- MnRb3H5 (space group I4/mcm), neutral Mn-site vacancy, cell size N_atoms = 36: PBEsol (remark: not the ground state) net magnetic moment of the simulation cell (spin only) 13 μB, largest atomic spin magnetic moment 3.444 μB
- SnGeSi4 (space group P-3m1), Ga substituting for Sn, 1 in 6: HSE06 energy of substitution -0.42 eV
- Zn2Mg (space group C2/c), (001) slab, 9.7 Å thick: LDA density of states N(E) averaged over approximately E_F ± 0.2 eV 0.277 states/eV per atom
- FeGaGe (space group Fddd), (010) surface, 8.5 Å film: PET-OMat-S (machine-learned potential) surface energy per unit area 1.12 J/m^2
- Sc2NiIn2Sn4 (space group Cmmm): PET-OMat-S (machine-learned potential) lowest zone-center optical phonon frequency (negative if imaginary) 46.52 cm^-1
- AlCuZr (space group P-62m), (10-10) slab, 11.3 Å thick: PBEsol surface energy per unit area 2.22 J/m^2
- InKTe2 (space group I4/mcm), neutral Te interstitial, 32-atom supercell, elemental reference states: r²SCAN E_f 1.49 eV
- Ga2Zn3Ag3 (space group C2/m), (010) slab, 6.8 Å thick: HSE06 calculated bandgap 0.00 eV
- V2WNb3C6 (space group Pm): v2-sregTM density of states N(E) averaged over approximately E_F ± 0.4 eV 0.447 states/eV per atom
- GaCuZnBeSe4 (space group I-4): PET-OMAD-S (machine-learned potential) transverse wave speed c_T in a polycrystalline solid 2.501 km s⁻¹, θ_D from the mean sound velocity 304.0 K
- SrAu2In (space group P63/mmc): PBEsol heat of formation -0.57 eV per atom
- U2Ir2Ga (space group P4/mbm): MACE-MPA-0 (machine-learned potential) elastic tensor component C44 40.38 GPa, highest phonon frequency at q = 0 for the cell used in the calculation 147.1 cm^-1, polycrystalline Poisson's ratio ν (Hill average) 0.388, longitudinal sound velocity v_l (polycrystalline) 3.562 km s⁻¹, transverse wave speed c_T in a polycrystalline solid 1.522 km s⁻¹, θ_D from the mean sound velocity 188.6 K
- CoPt4Cu3 (space group P1): PBEsol lattice constant a 2.719 Å, b-axis lattice constant 4.698 Å, lattice constant c 8.949 Å, density 16.27 g cm⁻³, mean NN distance 2.520 Å, average distance from Pt to its 12 nearest neighbors 2.724 Å
- MgCuSb (space group P63mc): HSE06 (remark: doubtful: it includes the strain energy of another functional's geometry) heat of formation -0.32 eV per atom
- Zr2SeS (space group Pc): LDA (remark: doubtful) index of refraction at 193 nm 2.314, extinction coefficient k at 193 nm 2.441
- Pt2HfS6 (space group R-3), Hf-site Zr, 1/4 substitution: vdW-DF-cx calculated largest gap near E_F 1.180 eV, calculated E_gap (HOMO-LUMO) 1.180 eV
- HfGe2 (space group C2/c): HSE06 density of states N(E) averaged over approximately E_F ± 0.4 eV 0.237 states/eV per atom
- Ga4InN5 (space group Imm2), neutral Ga-site vacancy (site 2 of 2), 30-atom supercell, elemental reference states: PET-OMat-S+D3(BJ) (machine-learned potential) E_f 7.68 eV
- In5N2PAs2 (space group Imm2): SevenNet-0 (machine-learned potential) arithmetic mean of the Voigt and Reuss shear moduli 19.97 GPa, polycrystalline Young's modulus (Hill) 54.16 GPa, polycrystalline Poisson's ratio ν (Hill average) 0.356, Vickers hardness H_V from an empirical formula 3.015 GPa, longitudinal sound velocity v_l (polycrystalline) 3.937 km s⁻¹, transverse wave speed c_T in a polycrystalline solid 1.861 km s⁻¹
- SnZnSiO5 (space group C2/c): SevenNet-0 (machine-learned potential) cell volume per atom 12.9 Å^3/atom
- V2KCl6 (space group P-31m): HSE06 largest atomic spin magnetic moment 2.316 μB
- Ag2Ca4Sr (space group P2_1/m), (001) slab, 8.2 Å thick: r²SCAN vacuum work function 2.61 eV
- PtNi2F8 (space group C2/m), (001) slab, 8.3 Å thick: LDA+U (remark: not the ground state; doubtful: it includes the strain energy of another functional's geometry) surface energy per unit area 0.47 J/m^2
- BiZnMg, Bi-site Sb in a sheet, 1/8 substitution: r²SCAN+SOC calculated E_gap (HOMO-LUMO) 0.000 eV
- ditungsten carbide, (11-20) film, thickness ~10 Å, V replacing the outermost W atoms: PBEsol vacuum work function 3.32 eV
- Zn4Mg (space group C2/m), neutral Mg-site vacancy, cell size N_atoms = 30: HSE06 density of states N(E) averaged over approximately E_F ± 0.4 eV 0.284 states/eV per atom
- Zn6Cu5 (space group Immm), (010) slab, 9.4 Å thick: HSE06 vacuum work function 4.16 eV
- YZrTiNi9 (space group R3m): SevenNet-l3i5 (machine-learned potential) cell volume per atom 13.3 Å^3/atom
- NiSrF4 (space group Cmc2_1), (010) slab, 7.2 Å thick: HSE06 (remark: not the ground state) calculated bandgap 5.74 eV
- barium orthovanadate (space group R-3m): AM05 calculated largest gap near E_F 3.844 eV, calculated E_gap (HOMO-LUMO) 3.844 eV; vs observed: optical gap = 4.0 eV (rhombohedral, fundamental absorption boundary, optical absorption)
- Pt4RhV5 (space group P4/mmm), (110) slab, 3.8 Å thick: PBEsol density of states N(E) averaged over approximately E_F ± 0.2 eV 1.296 states/eV per atom
- InK2CsCl6 (space group R3), Cl-site F (site 1 of 2), 1/18 substitution: DSH calculated largest gap near E_F 7.783 eV, calculated E_gap (HOMO-LUMO) 7.783 eV